Computed values

* tetragonal CuAl₂ (I4/mcm, No. 140), Cl interstitial: r²SCAN (remark: not checked against measurements) relative formation energy of Cl (most stable site = 0) under extreme Cu-rich conditions, at which a native defect forms at no energy cost 0.45 eV, relative formation energy of Cl (most stable site = 0) under extreme Al-rich conditions, at which a native defect forms at no energy cost 0.00 eV, defect formation energy relative to the lowest-energy Cl site, with chemical potentials halfway between their extremes 0.22 eV
* monoclinic Al₈Mo₃ (C2/m, No. 12), Cl atom occupying an Al lattice site, the 4i Al site whose nearest neighbor is Al at 2.65 Å, cell with β = 101°: GGA-PBEsol (remark: not checked against measurements) relative formation energy of Cl (most stable site = 0) under extreme Al-rich conditions, at which a native defect forms at no energy cost 2.96 eV, relative formation energy of Cl (most stable site = 0) under extreme Mo-rich conditions, at which a native defect forms at no energy cost 0.66 eV, defect formation energy relative to the lowest-energy Cl site, with chemical potentials halfway between their extremes 1.29 eV
* orthorhombic ZrSi (Cmcm, No. 63), Cl substituting for Zr in an off-center position: GGA-PBEsol (remark: not checked against measurements) relative formation energy of Cl (most stable site = 0) under extreme Zr-rich conditions, at which a native defect forms at no energy cost 6.62 eV, relative formation energy of Cl (most stable site = 0) under extreme Si-rich conditions, at which a native defect forms at no energy cost 0.00 eV, defect formation energy relative to the lowest-energy Cl site, with chemical potentials halfway between their extremes 2.73 eV
* cubic CoSi₂ (Fm3̄m, No. 225), Cl interstitial: r²SCAN (remark: not checked against measurements; a host atom left its site as it relaxed; may depend on the cell's size) relative formation energy of Cl (most stable site = 0) under extreme Co-rich conditions, at which a native defect forms at no energy cost 2.78 eV, relative formation energy of Cl (most stable site = 0) under extreme Si-rich conditions, at which a native defect forms at no energy cost 3.51 eV, defect formation energy relative to the lowest-energy Cl site, with chemical potentials halfway between their extremes 3.04 eV
* tetragonal Os₂Al₃ (I4/mmm, No. 139), Cl interstitial: RPBE (remark: not checked against measurements) relative formation energy of Cl (most stable site = 0) under extreme Os-rich conditions, at which a native defect forms at no energy cost 2.30 eV, relative formation energy of Cl (most stable site = 0) under extreme Al-rich conditions, at which a native defect forms at no energy cost 2.35 eV, defect formation energy relative to the lowest-energy Cl site, with chemical potentials halfway between their extremes 1.79 eV
* cubic Al₃Lu (Pm3̄m, No. 221), Cl interstitial: r²SCAN (remark: not checked against measurements; a host atom left its site as it relaxed; may not be converged with the cell's size) relative formation energy of Cl (most stable site = 0) under extreme Al-rich conditions, at which a native defect forms at no energy cost 1.38 eV, relative formation energy of Cl (most stable site = 0) under extreme Lu-rich conditions, at which a native defect forms at no energy cost 1.79 eV, defect formation energy relative to the lowest-energy Cl site, with chemical potentials halfway between their extremes 1.29 eV
* tetragonal Ta₂Si (I4/mcm, No. 140), Cl atom occupying a Si lattice site: RPBE (remark: not checked against measurements) relative formation energy of Cl (most stable site = 0) under extreme Ta-rich conditions, at which a native defect forms at no energy cost 0.00 eV, relative formation energy of Cl (most stable site = 0) under extreme Si-rich conditions, at which a native defect forms at no energy cost 3.08 eV, defect formation energy relative to the lowest-energy Cl site, with chemical potentials halfway between their extremes 0.22 eV
* tetragonal Al₃Ta (I4/mmm, No. 139), Cl substituting for Al in an off-center position, Al 4d site, D0_22 structure: GGA-PBEsol (remark: not checked against measurements) relative formation energy of Cl (most stable site = 0) under extreme Al-rich conditions, at which a native defect forms at no energy cost 2.96 eV, relative formation energy of Cl (most stable site = 0) under extreme Ta-rich conditions, at which a native defect forms at no energy cost 0.26 eV, defect formation energy relative to the lowest-energy Cl site, with chemical potentials halfway between their extremes 1.46 eV
* CoSi (P213), interstitial Cl: RPBE (remark: not checked against measurements; a host atom left its site as it relaxed; may not be converged with the cell's size) relative formation energy of Cl (most stable site = 0) under extreme Co-rich conditions, at which a native defect forms at no energy cost 5.09 eV, relative formation energy of Cl (most stable site = 0) under extreme Si-rich conditions, at which a native defect forms at no energy cost 3.39 eV, defect formation energy relative to the lowest-energy Cl site, with chemical potentials halfway between their extremes 4.23 eV